First-principles data

| formula | case | theory | remark | relative energy (polar Pca2_1 film = 0) [meV per formula unit] |
|---|---|---|---|---|
| Sr-doped, O-deficient tetragonal ZrO₂ (P42/nmc) with Sr on 3.12% of cation sites and compensating vacancies on 1.56% of O sites | epitaxially strained to the (001) plane of the polar phase at -2% biaxial strain, in its own lowest-energy orientation, single Zr₃₁SrO₆₃ SQS | PBEsol | the same calculation in r2SCAN+rVV10 missed its lab check | 12.0 |
| Al-doped antipolar orthorhombic Pbca ZrO₂ with 6.25% Al on the cation sites and 1.56% charge-compensating O vacancies on the O sites | epitaxially strained to the (001) plane of the polar phase at -3% biaxial strain, in its own lowest-energy orientation, single Zr₃₀Al₂O₆₃ SQS | LDA | not checked against measurements | -61.1 |
| ZrO₂:Ce (6.25 cat%) in the monoclinic P21/c phase | epitaxially strained to the (001) plane of the polar phase at -1% biaxial strain, in its own lowest-energy orientation, single Zr₃₀Ce₂O₆₄ SQS | PBEsol | not checked against measurements | -29.7 |
| Mg-substituted polar orthorhombic Hf₀.₅Zr₀.₅O₂ with Mg on 3.12% of cation sites and 1.56% of the O sites vacant to compensate it | epitaxially strained to the (001) plane of the polar phase at -2% biaxial strain, in its own lowest-energy orientation, single Zr₁₆Hf₁₅MgO₆₃ SQS | HSE06 on r2SCAN+rVV10 geometries | not checked against measurements | -28.2 |
| Ce-doped orthorhombic Pbcn Hf₀.₅Zr₀.₅O₂ with 6.25% of cation sites doped | epitaxially strained to the (001) plane of the polar phase at -1% biaxial strain, in its own lowest-energy orientation, single Hf₁₅Zr₁₅Ce₂O₆₄ SQS | r2SCAN+rVV10 | not checked against measurements | 77.7 |
| magnesium-doped HfO₂, monoclinic P21/c polymorph, 3.12% cation-site substitution, 1.56% of O sites vacant as compensation | epitaxially strained to the (001) plane of the polar phase at +1% biaxial strain, in its own lowest-energy orientation, single Hf₃₁MgO₆₃ SQS | r2SCAN+rVV10 | not checked against measurements | -43.1 |
| ZrO₂ with the antipolar Pbca structure | coherent with the (111) plane of the polar phase at -1% biaxial strain, in its own most stable orientation | PBEsol | not checked against measurements | -14.0 |
| polar orthorhombic (Pca21) HfO2 | clamped to the polar phase's (111) plane at -3% biaxial strain, in its own lowest orientation | r2SCAN+rVV10 | not checked against measurements | -0.9 |
| La-doped, O-deficient tetragonal Hf₀.₅Zr₀.₅O₂ (P42/nmc) with La on 6.25% of cation sites and compensating vacancies on 1.56% of O sites | epitaxially strained to the (111) plane of the polar phase at +2% biaxial strain, in its own lowest-energy orientation, single Hf₁₅Zr₁₅La₂O₆₃ SQS | PBEsol | the same calculation in r2SCAN+rVV10 missed its lab check; the tetragonal cell is distorted, and is tetragonal only on average | 3.0 |
| germanium-doped ZrO₂ in the polar Pca2_1 phase, Ge on 6.25% of cation sites | epitaxially strained to the (001) plane of the polar phase at +1% biaxial strain, in its own lowest-energy orientation, single Zr₃₀Ge₂O₆₄ SQS | PBEsol | not checked against measurements | -3.8 |
| antipolar orthorhombic Pbca HfO₂ with a silicon cation fraction of 6.25% | epitaxially strained to the (001) plane of the polar phase at -2% biaxial strain, in its own lowest-energy orientation, single Hf₃₀Si₂O₆₄ SQS | r2SCAN | not checked against measurements | 0.5 |
| antipolar orthorhombic (Pbca) HfO2 with Ca on 3.12% of the cation sites and compensating vacancies on 1.56% of the O sites | clamped to the polar phase's (001) plane at -3% biaxial strain, in its own lowest orientation, one quasi-random Hf31CaO63 cell | HSE06 on r2SCAN+rVV10 geometries | not checked against measurements | -96.8 |